Simulation summary

* (2×1)-reconstructed Si(100) surface with each dimer capped by one OH and one H and all OH on the same side of the row, band of the Si-O stretch of O bonded to Mo and Si (mixed with the Mo-O stretch of O bonded to Mo and Si; bend of OH bonded to Si; one mode per cell) at the reacting site after the step O-H* + MoO2Cl2 → O-MoO2Cl* + HCl, cell area 1.2 nm²: r²SCAN+rVV10 (remark: the product may have lower forms) harmonic frequency ω 863 cm^-1, harmonic wavenumber ν̃ of the deuterated analogue (D instead of H) 869 cm^-1
* amorphous SiO2 with 1.4 free OH per nm², ligand transfer O* + SF4 → O-SF3* + F*, which hands F to a top Si atom (originally bonded to 4 O), 1.45 nm² cell: ωB97M-V//r²SCAN+rVV10 (remark: not checked against measurements; one patch of a glass that a learned potential made; the site is in a strained three-membered ring; the surface is metastable, as it has a lower form) energy of adsorption before the reaction step (negative if bound) -0.49 eV
* amorphous phase of Hf2Si2O5N2, reaction Si-N + NH3 → Si-NH2 + H-N of one molecule with one Si-N bond, at one 1.78 Å bond picked for a low transition state, with the attacked Si bonded to 2 O and 2 N, and the leaving N to 1 Si and 3 Hf at angles of 98°, 112° and 136° to the bond, before the molecule comes: r²SCAN+rVV10 (remark: a learned potential made the glass) net atomic charge on the attacked Si (Bader) 3.15 e, leaving N Bader charge -1.98 e
* H2O2 adsorbed on amorphous Si3N4 (NH2: 4.3 nm⁻², NH: 4.3 nm⁻²), non-dissociative adsorption, θ = 0.86 nm⁻²: ωB97M-V//r²SCAN+rVV10 (remark: not checked against measurements; one small patch, and a learned potential made the glass; the surface is metastable, as it has a lower form) adsorption energy, negative when adsorption is favourable -0.94 eV
* gas-phase protolysis Si(CH3)3(N(CH3)2) + HCOOH → Si(CH3)3(OCHO) + HN(CH3)2: transition-state theory with Eckart tunneling on ωB97M-V//ωB97X-D3(BJ) (remark: this method missed its lab check on rates; overstated, as the saddle lies below the reactants) log10 of the per-collision reaction probability at 100 °C in the high-pressure limit -8.1, log10 of the per-collision reaction probability at 200 °C in the high-pressure limit -7.8, log10 of the per-collision reaction probability at 300 °C in the high-pressure limit -7.6, log10 of the per-collision reaction probability at 400 °C in the high-pressure limit -7.4
* bond cleavage in gaseous SiHBr2⁻ yielding SiHBr⁻ and a neutral Br atom: ωB97M-V//ωB97X-D3(BJ) (remark: not checked against measurements) ΔE_diss(0 K) 3.91 eV
* scission of surface-bound C2H5 into surface-bound CH3 and CH2 on Ru(10-11): harmonic transition-state theory on optB88-vdW//rev-vdW-DF2 (remark: the same calculation in rev-vdW-DF2 missed its lab check on barriers) log10 of the rate constant of the forward reaction in s⁻¹ at 200 °C 3.8, log10 of the rate constant of the forward reaction in s⁻¹ at 300 °C 5.5, log10 of the rate constant of the forward reaction in s⁻¹ at 400 °C 6.6, common logarithm of the rate constant of the back reaction in s⁻¹ per site, at 300 °C and unit coverages 0.8
* orthorhombic Pca2₁ HfO2, +1% biaxial strain relative to the polar phase's (001) plane, lowest-energy orientation for this phase: DFT (LDA) (remark: not checked against measurements) shortest edge length of the pseudo-cubic unit cell 4.947 Å, median of the three pseudocubic lattice parameters 5.027 Å, max(a_pc, b_pc, c_pc) 5.234 Å
* wurtzite zinc oxide, pair made of a zinc vacancy and copper substituting for zinc (V_{Zn}–Cu_{Zn}), charge -2, spin 1/2, about Cs symmetry, nucleus: O with 4 Zn at 1.96 to 1.99 Å, 4.87 Å from the atom with the most spin, mean of 2 alike: PBEsol on HSE06 geometries (remark: the sign means little, as η is near 1) C_Q(¹⁷O) -0.25 MHz
* DyAlO3 (space group Pnma): r²SCAN+rVV10 with PBEsol's Born charges and ε∞ total (electronic + ionic) dielectric constant (at 0 K) 16.5
* Ga2O3 (amorphous), O atom (bonded to 3 Ga; 2.65 Å from the defect) at an O vacancy holding one H (charge -1; as H on metal; the missing O was bonded to 3 Ga; nearest metals Ga at 1.7 Å, Ga at 1.9 Å, Ga at 2.2 Å, Ga at 2.7 Å and Ga at 3.2 Å): LAK on r²SCAN geometries (remark: such values missed their lab check; a learned potential made the glass; metals trap two of the electrons, and in HSE06 such forms are almost never as stable as charge +1) ¹⁷O quadrupole coupling constant (C_Q) 4.98 MHz
* gas-phase reaction InEt2(hmds) + H2O → InEt(hmds)(OH) + C2H6, hmds: bis(trimethylsilyl)amido: ωB97M-V//PBE0-D3(BJ) (remark: not checked against measurements) ΔH_298K for the reaction -59.6 kJ/mol, Gibbs free energy change of the reaction at 298 K and 1 bar -61 kJ/mol, Gibbs free energy change of the reaction at 500 K and 1 bar -63 kJ/mol, Gibbs free energy change of the reaction at 700 K and 1 bar -65 kJ/mol
* otherwise H-covered 4H-SiC(000-1) with bilayer steps, band of the C-H stretch of CH bonded to three Si (one mode per cell) at the reacting site after the step SiH4(g) → SiH3* + H* (at an atom of a step's edge and the lower terrace's nearest (bare Si and bare C); with very narrow terraces), cell area 2.6 nm²: DFT-PBEsol (remark: the product may have lower forms) mean length of the bonds involved in the stretch 1.111 Å
* Pca2_1 Hf0.5Zr0.5O2 (001) slab in vacuum (6 cation layers), polar axis c, Hf and Zr in alternate planes, 1×2 cell, with 2 × (OH⁻ added on the positive face and H⁺ added on the negative face), doped with 1 La for Hf and 1 interstitial H per 53 Å² cell, dopants in the middle layers: LDA on r²SCAN+rVV10 geometries (remark: not checked against measurements; includes a lasting rearrangement of the host; sensitive to the arrangement of H; its sign can depend on which middle layer the dopants took) vacuum-level step change ΔΔE_vac (doped minus undoped, positive minus negative side of the polarisation) -0.99 eV
* N on O's site in amorphous In-Zn oxide (In:Zn = 1:1), at an O site originally bonded to Zn at 1.97 Å, Zn at 1.98 Å, Zn at 2.02 Å, In at 2.21 Å, Fermi level at the conduction band minimum, against ½N2 and ½O2: DFT-HSE06 (remark: a learned potential made the glass; not checked against measurements, and a related check on crystals missed; a single hole may be bound too weakly; one site in one model) ΔE_f (charge 0) 4.81 eV
* Pca2_1 ZrO2 (100) slab in vacuum (2 cation layers), polar c direction, relaxed lateral lattice parameters, as-cut area basis, both faces bare: r²SCAN+rVV10 (remark: not checked against measurements; the film left that phase as it relaxed, and what it became depends on the search) lower principal in-plane strain from the bulk's lattice (positive if tensile) -8.31 %, higher principal in-plane strain from the bulk's lattice (positive if tensile) 9.86 %, energy gained by relaxing the in-plane lattice 434.8 meV per cation